We ran r2SCAN-D4//ωB97X-D3(BJ) on the gas-phase dissociative ionization e⁻ + Ni(CO)3(PMe3) → Ni(CO)3⁺ + PMe3 + 2 e⁻ (remark: not checked against measurements; the double hybrid and the other functionals disagree) and found that its thermochemical threshold energy at 0 K is 10.30 eV.

When the gas-phase dissociative electron attachment e⁻ + ZnEt(OH) → ZnEt + OH⁻ is calculated with CCSD(T)//ωB97X-D3(BJ) (remark: not checked against measurements), the thermochemical threshold energy at 0 K is 2.67 eV.

We ran r2SCAN-D4//ωB97X-D3(BJ) on the gas-phase dissociative electron attachment e⁻ + Re(NMe2) → Re + NMe2⁻ (remark: not checked against measurements) and found that its thermochemical threshold energy at 0 K is 2.00 eV.

When the gas-phase dissociative ionization e⁻ + Zr(OMe)4(NH3) → Zr(OMe)4 + NH3⁺ + 2 e⁻ is calculated with B2GP-PLYP-D3(BJ)//ωB97X-D3(BJ) (remark: not checked against measurements), the thermochemical threshold energy at 0 K is 10.59 eV.

We ran ωB97M-V//ωB97X-D3(BJ) on the gas-phase dissociative ionization e⁻ + 1,3-C4H6 → CH2CHCCH2 + H⁺ + 2 e⁻ (parent molecule: 1,3-butadiene) and found that its thermochemical threshold energy at 0 K is 17.65 eV.

When the gas-phase dissociative ionization e⁻ + Sn(OMe) → Sn⁺ + OCH3 + 2 e⁻ is calculated with r2SCAN-D4//ωB97X-D3(BJ) (remark: not checked against measurements), the thermochemical threshold energy at 0 K is 10.30 eV.

We ran ωB97M-V//ωB97X-D3(BJ) on the formation of the CO⁺/Mo(CO)2(NH3)⁻ ion pair in electron collisions with free Mo(CO)3(NH3) molecules (remark: not checked against measurements) and found that its thermochemical threshold energy at 0 K is 16.05 eV.

We ran B2GP-PLYP-D3(BJ)//ωB97X-D3(BJ) on the gas-phase DEA reaction SnHBr$_{2}$ + e⁻ → SnHBr + Br⁻ (remark: not checked against measurements) and found that its thermochemical threshold energy at 0 K is -1.33 eV.

When gas-phase negative ion formation via e⁻ + ZrOI2 → ZrI2 + O⁻ is calculated with ωB97M-V//ωB97X-D3(BJ) (remark: not checked against measurements), the thermochemical threshold energy at 0 K is 6.10 eV.

We ran B2GP-PLYP-D3(BJ)//ωB97X-D3(BJ) on the gas-phase ion-pair formation e⁻ + Ni(CO)(N2) → Ni(CO)⁻ + N2⁺ + e⁻ (remark: not checked against measurements) and found that its thermochemical threshold energy at 0 K is 16.17 eV.

When the gas-phase dissociative electron attachment e⁻ + ScMe → Sc + CH3⁻ is calculated with B2GP-PLYP-D3(BJ)//ωB97X-D3(BJ) (remark: not checked against measurements), the thermochemical threshold energy at 0 K is 2.23 eV.

We ran ωB97M-V//ωB97X-D3(BJ) on electron-impact cracking of SiFClBrI gas to SiFBrI⁺ + Cl + 2e⁻ (remark: not checked against measurements) and found that its thermochemical threshold energy at 0 K is 12.34 eV.

When the gas-phase electron-impact dissociative ionization MoO$_{2}$Cl(OH) + e⁻ → OH⁺ + MoO$_{2}$Cl + 2e⁻ is calculated with ωB97M-V//ωB97X-D3(BJ) (remark: not checked against measurements), the thermochemical threshold energy at 0 K is 17.47 eV.

We ran r2SCAN-D4//ωB97X-D3(BJ) on ion-pair production in the gas phase (e + VO(OH)$_{2}$ → V(OH)$_{2}$⁺ + O⁻ + e) (remark: not checked against measurements) and found that its thermochemical threshold energy at 0 K is 12.67 eV.

When the gas-phase ion-pair formation e⁻ + ZrCl3(Me-amd) → ZrCl3⁺ + Me-amd⁻ + e⁻ (Me-amd: N,N'-dimethylacetamidinato) is calculated with r2SCAN-D4//ωB97X-D3(BJ) (remark: not checked against measurements), the thermochemical threshold energy at 0 K is 10.74 eV.

When the gas-phase dissociative ionization e⁻ + TaCl2(OMe) → TaCl2⁺ + OCH3 + 2 e⁻ is calculated with ωB97M-V//ωB97X-D3(BJ) (remark: not checked against measurements; spin-contaminated), the thermochemical threshold energy at 0 K is 12.86 eV.

We ran ωB97M-V//ωB97X-D3(BJ) on the gas-phase dissociative electron attachment e⁻ + Mo(Me-amd)2 → Mo(Me-amd)⁻ + Me-amd (Me-amd: N,N'-dimethylacetamidinato) (remark: not checked against measurements; a ground state's spin is unsure) and found that its thermochemical threshold energy at 0 K is 4.38 eV.

When the electron-induced dipolar dissociation of gaseous ZrF$_{2}$(OH)$_{2}$ into ZrF$_{2}$(OH)⁺ and OH⁻ is calculated with r2SCAN-D4//ωB97X-D3(BJ) (remark: not checked against measurements), the thermochemical threshold energy at 0 K is 11.04 eV.

When the SiCl$_{2}$⁺ + H$_{2}$O + 2e⁻ channel in electron ionization of gas-phase SiCl$_{2}$(OH$_{2}$) is calculated with PBE0-D3(BJ)//ωB97X-D3(BJ) (remark: not checked against measurements), the thermochemical threshold energy at 0 K is 9.95 eV.

When the gas-phase DEA reaction NH$_{2}$I + e⁻ → NH$_{2}$ + I⁻ is calculated with PBE0-D3(BJ)//ωB97X-D3(BJ) (remark: not checked against measurements), the thermochemical threshold energy at 0 K is -1.17 eV.

When the gas-phase DEA reaction TaHF$_{3}$ + e⁻ → TaHF$_{2}$ + F⁻ is calculated with r2SCAN-D4//ωB97X-D3(BJ) (remark: not checked against measurements; a ground state's spin is unsure), the thermochemical threshold energy at 0 K is 2.82 eV.

When the gas-phase dissociative ionization e⁻ + SiMe2(OH) → SiMe(OH)⁺ + CH3 + 2 e⁻ is calculated with PBE0-D3(BJ)//ωB97X-D3(BJ) (remark: not checked against measurements), the thermochemical threshold energy at 0 K is 10.37 eV.

We ran PBE0-D3(BJ)//ωB97X-D3(BJ) on the gas-phase dissociative electron attachment e⁻ + Ti(vinyl)(OMe)3 → Ti(OMe)3⁻ + C2H3 (remark: not checked against measurements) and found that its thermochemical threshold energy at 0 K is 2.77 eV.

We ran PBE0-D3(BJ)//ωB97X-D3(BJ) on the gas-phase dissociative electron attachment e⁻ + OsH → Os + H⁻ (remark: not checked against measurements) and found that its thermochemical threshold energy at 0 K is 2.06 eV.